Calculated properties

Task: estimate the r2SCAN+rVV10 result for AlN2Ti (space group P3m1).
Answer: density of states within about 0.4 eV of the Fermi energy 0.298 states/eV per atom, spin polarization P close to the Fermi level -2.84 % and maximum spin magnetic moment on a single atom 0.458 μ_B

Task: estimate the GFN1-xTB (tight binding) result for SSe7SnW3 (space group P3m1) ((0001) biaxial strain, ε = -0.8%) (remark: doubtful: it relaxed to a cell whose proportions differ from the given one's by over 8%).
Answer: density of states within about 0.4 eV of the Fermi energy 0.167 states/eV per atom, strain-induced change in total energy 1.322 meV atom⁻¹ and mean in-plane stress (negative in compression) -1.228 GPa